{"compound": "Fe₄O₃F₅", "space_group": "No. 8", "method": "r2SCAN+U", "E_f [eV atom⁻¹]": -2.18}
{"compound": "LaMg₁₁Cu", "space_group": "No. 12", "method": "DFT-r2SCAN", "imaginary part of the dielectric constant due to interband transitions at 0.5 eV": 109, "imaginary part of the dielectric constant due to interband transitions at 0.75 eV": 72, "imaginary part of the dielectric constant due to interband transitions at 1 eV": 52, "imaginary part of the dielectric constant due to interband transitions at 1.25 eV": 46, "imaginary part of the dielectric constant due to interband transitions at 1.5 eV": 40, "imaginary part of the dielectric constant due to interband transitions at 2 eV": 17}
{"compound": "K₆FeCl₈", "space_group": "No. 71", "method": "r2SCAN+U+rVV10", "net spin moment [μ_B/atom]": 0.27}
{"compound": "Ra₂GdPaO₆", "space_group": "No. 225", "method": "DFT-HSE06", "calculated min. direct gap [eV]": 5.41, "calculated band gap in the presence of spin-orbit coupling [eV]": 5.09}
{"compound": "La₂Ru₂Sn", "space_group": "No. 15", "method": "DFT-r2SCAN", "La 5d partial density of states at the Fermi level per eV per La atom": 0.28, "La 4f partial density of states at the Fermi level per eV per La atom": 0.034, "Ru 4d partial density of states at the Fermi level per eV per Ru atom": 0.32, "Sn 5s partial density of states at the Fermi level per eV per Sn atom": 0.018, "Sn 5p partial density of states at the Fermi level per eV per Sn atom": 0.21}
{"compound": "CaYRh2", "space_group": "P4/mmm", "method": "DFT-r2SCAN", "CIE 1976 lightness": 76, "color coordinate a*": -1, "CIELAB yellow-blue coordinate b*": 16, "C*": 16}
{"compound": "Ti₈Ta₂Nb", "space_group": "No. 12", "method": "DFT-r2SCAN", "Nb quadrupolar coupling constant CQ (absolute value) [MHz]": 53.9, "highest zero-field quadrupole resonance frequency of the Nb nuclei [MHz]": 8.32}
{"compound": "C₁₁H₈O₃", "space_group": "No. 15", "method": "r2SCAN+rVV10 shifted to the HSE06 gap", "direct-transition absorption onset at α = 1 × 10⁴ cm⁻¹ [eV]": 3.74, "calculated absorption onset relative to the band gap [eV]": 0.73, "direct-transition absorption onset at α = 10 × 10⁴ cm⁻¹ [eV]": 3.91, "direct-transition absorption coefficient α(589 nm) [per μm]": 0.00, "theoretical maximum power conversion efficiency of a 0.5 μm thick solar cell from direct absorption [%]": 1.9}